DFT results

Crystal & System & Method & Remark & Result \\
\hline
zero-bias MIM junction of FE HfO₂(001) (Pca2_1) with W(110) on both sides & 8 cation planes thick, bcc W strained to fit the film, abrupt single-domain model, polarization counted from cubic fluorite, with 1 O removed for each outermost cation at its top interface, polarized toward the top interface, at the interface that the polarization points away from & r2SCAN+rVV10 & not checked against measurements & interfacial O–W contact density (O in the film, W in the electrode) 19.1 per nm²; shortest O(film)–W(electrode) distance 2.08 Å; average O(film)–W(electrode) bond length 2.19 Å; interfacial Hf–W contact density (Hf in the film, W in the electrode) 29.3 per nm²; shortest Hf(film)–W(electrode) distance 2.90 Å; average Hf(film)–W(electrode) bond length 3.42 Å \\
a shorted capacitor of polar (Pca21) ZrO2 (001) between W(110) electrodes & 8 cation planes thick, bcc W strained to fit the film, abrupt single-domain model, polarization counted from cubic fluorite, with 1/2 O added for each outermost cation at its top interface, polarized away from the top interface, at the interface that the polarization points toward & r2SCAN+rVV10 & not checked against measurements & interfacial O–W contact density (O in the film, W in the electrode) 8.8 per nm²; shortest O(film)–W(electrode) distance 2.00 Å; average O(film)–W(electrode) bond length 2.08 Å; interfacial Zr–W contact density (Zr in the film, W in the electrode) 28.8 per nm²; shortest Zr(film)–W(electrode) distance 2.84 Å; average Zr(film)–W(electrode) bond length 3.26 Å \\